First-principles data

Formula; System; Theory; Remark; Binding energy (positive if bound) relative to interstitial F 4.9 Å into the GaN (Fermi level at mid-gap of GaN) [eV]; Binding energy (positive if bound) relative to interstitial F 4.9 Å into the GaN (Fermi level at the CBM of GaN) [eV]
Ga dangling bond (backed by three N) with added F near the interface of SiO2 on the polar faces of GaN; Ga-face GaN(0001)/SiO2, interface no. 1, 0.6 Å on the GaN side; r²SCAN; "one site in one model; the site was built around H, so may be tight; a lower structure may be missing; not checked against measurements"; 3.59; 3.46